Simulation summary

Crystal, Space group, Theory, Electron effective mass [m_e]
Cu3ScIn2O6, "C2/m, monoclinic", r2SCAN, 0.62